DFT results

- RbCuMnTe2 [I-4m2], +2.4% uniaxial strain along [001], other dimensions held: LDA magnetic moment per atom 1.00 μ_B/atom
- Br₁₂CrCs₄Ge [R-3m, no. 166], +3% uniaxial deformation along [0001]: LDA magnetic moment per atom 0.12 μ_B/atom
- MnPd4 [P-1], +0.5% uniaxial strain along [010]: PBEsol magnetic moment per atom 0.00 μ_B/atom
- CoPt5Zn4 [P4/mmm], +1% biaxial strain in the (001) plane: r²SCAN magnetic moment per atom 0.25 μ_B/atom
- CaFeO₆Te [P312, no. 149], parallel spin alignment: PBEsol magnetic moment per atom 0.22 μ_B/atom
- AgAu₂NiPd₂ [P3m1, no. 156], lattice fixed to that of NiAgPd₂In₂: HSE06 magnetic moment per atom 0.17 μ_B/atom
- Cl₅Cs₂MoO [I4mm, no. 107]: HSE06 magnetic moment per atom 0.11 μ_B/atom
- IrSiU [Pnma, no. 62], +1.5% equibiaxial strain in (001): LDA+SOC magnetic moment per atom 0.18 μ_B/atom
- Ag₂Mn₃ [I4/mmm, no. 139]: PBEsol (remark: doubtful) magnetic moment per atom 0.94 μ_B/atom
- AsHf₆MnP [P-6, no. 174], ferromagnetic configuration: r²SCAN (remark: doubtful) magnetic moment per atom 0.22 μ_B/atom
- C₁₄H₂₂CuN₄ [P-1, no. 2], pressurized to 0.5 GPa: HSE06+D3(BJ) (remark: doubtful: the cell isn't fully relaxed) magnetic moment per atom 0.02 μ_B/atom
- BaFe2SnO6 [P4/mmm]: rSCAN magnetic moment per atom 0.78 μ_B/atom
- Co₄PSi₃Y₂ [P4mm, no. 99]: r²SCAN magnetic moment per atom 0.14 μ_B/atom
- CoHf₄Ru₃ [Pmmm, no. 47], -1% equibiaxial strain in (001): LDA magnetic moment per atom 0.00 μ_B/atom
- Br₃CrH₄N [P6₃, no. 173]: r²SCAN magnetic moment per atom 0.44 μ_B/atom
- Cs₂I₆Np [Fm-3m, no. 225]: PBEsol+SOC magnetic moment per atom 0.30 μ_B/atom